Simulation summary

Task: estimate the DFT (PBEsol) result for the band of the O-H stretch of OH bonded to two In (3 modes per cell) on hydroxylated cubic bixbyite In2O3(111) at a bridging OH coverage of 3.4 per nm² (1.8 nm² cell) (remark: such values missed their lab check in r2SCAN+rVV10).
Answer: intensity-weighted mean harmonic frequency 3702 cm-1

Task: estimate the r2SCAN meta-GGA result for nitrogen on the gallium site (N_Ga) in GaN (charge +2, Cs symmetry, local vibrational mode: the 6th highest of 7, mostly of atoms other than the defect's N, in a phonon gap) (remark: its lab check passed, but had no case like this).
Answer: wave number within the harmonic approximation 427 cm-1

Q: What does r2SCAN+rVV10 give for the band of the Si-H stretch of SiH bonded to three Si (one mode per cell) at the reacting site after the step SiH3Cl(g) → SiH2Cl* + H* (at the two atoms of one dimer (bare Si and bare Si)) on Si(001)-2×1 surface without adsorbates (2.4 nm² cell) (remark: the product may have lower forms)?
A: The wave number (harmonic) is 2158 cm-1, the 0→1 transition wavenumber (Morse oscillator estimate) is 2078 cm-1 and the harmonic vibrational frequency upon H-to-D isotopic substitution is 1553 cm-1.

Q: What does r2SCAN+rVV10 give for the band of the skeletal bend at CH bonded to two C and Hf (the lower in wavenumber of 2 such; 2 modes per cell) at the reacting site after the step O-H* + HfCp(NMe2)3 → O-Hf(C5H5)(NMe2)2* + HNMe2 on OH-terminated α-cristobalite SiO2(101) with 4.9 single Si-OH groups per nm² (1.6 nm² cell) (remark: such values missed their lab check in r2SCAN+rVV10; the product may have lower forms)?
A: The intensity-weighted mean harmonic frequency is 630 cm-1 and the harmonic vibrational frequency upon H-to-D isotopic substitution is 551 cm-1.

Task: estimate the PBEsol at r2SCAN's lattice result for the oxygen-magnesium pair (O_i–Mg_Zn) in GaInO4Zn in P2/m, monoclinic (Ga and Zn ordered in rows, charge +2, C1 symmetry, local vibrational mode: the only one) (remark: its lab check passed, but had no case like this).
Answer: wave number within the harmonic approximation 842 cm-1

Task: estimate the rev-vdW-DF2 result for the band of the wag of CH2 bonded to C and three Ru (mixed with the twist of CH2 bonded to C and three Ru; antisymmetric deformation of CH3 bonded to C; one mode per cell) at the reacting site before the step Et* + H* → C2H6 (earlier: C2H6 dissociates at a bond to H) on clean Ru(0001) (1.0 nm² cell) (remark: such values missed their lab check in r2SCAN+rVV10).
Answer: wave number (harmonic) 1393 cm-1

Task: estimate the r2SCAN meta-GGA result for the hydrogen-sodium pair (H_i–Na_Cu) in cuprite Cu2O (charge 0, C1 but nearly Cs symmetry, local vibrational mode: the 3rd highest of 3).
Answer: wave number within the harmonic approximation 758 cm-1

Q: What does r2SCAN+rVV10 give for the band of the antisymmetric N-H stretch of weakly hydrogen-bonded NH2 bonded to Si (9 modes per cell) on NH2/NH-terminated β-Si3N4(0001) (6.0 NH2 nm⁻², 6.0 NH nm⁻²) (1.5 nm² cell) (remark: such values missed their lab check in r2SCAN+rVV10)?
A: The intensity-weighted mean harmonic frequency is 3600 cm-1 and the harmonic vibrational frequency upon H-to-D isotopic substitution is 2654 cm-1.